DFT results

Calculations on Fe on the vanadium site in Ta2VB6 (R-3m) (1 of 4 replaced) with DFT-PBE yield an a-axis lattice constant of 5.304 Å, a c-axis lattice parameter of 9.815 Å, a doped-site bond distance d_avg, averaged over the 12 nearest neighbours of 2.406 Å and a relative change in mean atomic volume of 0.224 %. Calculations on a (001) slab of TiSi (thickness ≈ 10 Å, Sn substituted for the outermost Si) with DFT-PBE yield a mean nearest-neighbour (NN) spacing of 2.532 Å, an out-of-plane distance between the outermost atoms of 10.19 Å and a first-neighbor distance from a substitutional site to the film's host atoms of 2.697 Å. With DFT-PBE, we obtain for the (0001) surface of beta-Si3N4 (P63/m) (7.3 Å film) a surface energy γ of 2.69 J/m^2. Measurements on Si3N4 (phase not stated) find a mean surface energy of 1.8 J/m² (clean powder). With DFT (LDA), we obtain for the (110) surface of Fe2PtPd (Pmmm) (4.3 Å thick layer) a work function Φ of 5.28 eV. Calculations on a neutral Na vacancy in Na3H6VO7 (R3) (34-atom cell) with AM05 yield a calculated maximum bandgap in the neighbourhood of the Fermi energy of 3.921 eV and a calculated energy gap between occupied and unoccupied states of 0.000 eV. Calculations on Co substituting for Ni in PtNiSi (Imm2) (under +3% of biaxial strain in the (110) plane, 1 in 8) with DFT-PBEsol yield an a-axis lattice constant of 3.720 Å, a b of 3.990 Å, a c-axis lattice parameter of 5.642 Å, a doped-site bond distance d_avg, averaged over the 10 nearest neighbours of 2.607 Å and a relative change in mean atomic volume of -0.184 %. With WC, we obtain for the (11-20) surface of CuPt-ordered InAs0.5Sb0.5 (R3m) (6.7 Å thick layer) a CBM depth below vacuum of 4.39 eV. With DFT-r2SCAN, we obtain for Sb on the Ge site in HfTiGeSi3 (C2) (16.7% Sb-doped) a density of states within about 0.4 eV of the Fermi energy of 0.304 states/eV per atom.